Calculated properties

compound & symmetry & system & method & result \\
\hline
alpha-titanous chloride & R$\bar{3}$, #148 & on the lattice of VCl3 & rev-vdW-DF2 & DOS within ~0.2 eV of E$_F$ 0.672 states/eV per atom; spin polarization P close to the Fermi level 99.85 %; max. atomic spin moment m$_s$ 0.832 μ_B \\
V$_6$IrCo & I4/mmm, #139 & - & DFT (r2SCAN) & DOS within ~0.2 eV of E$_F$ 0.890 states/eV per atom; spin polarization P close to the Fermi level 33.19 %; max. atomic spin moment m$_s$ 1.553 μ_B \\
Zr$_4$InCdC$_2$ & P$\bar{6}$m2, #187 & - & r2SCAN-L & DOS within ~0.2 eV of E$_F$ 0.551 states/eV per atom \\
USbTe & P4/nmm, #129 & - & DFT-PBEsol & DOS within ~0.2 eV of E$_F$ 2.441 states/eV per atom; spin polarization P close to the Fermi level 88.77 %; shear modulus (VRH average) 37.00 GPa; VRH-averaged elastic modulus E 95.12 GPa; elastic tensor component C$_{11}$ 116.0 GPa; elastic tensor component C$_{12}$ 88.55 GPa \\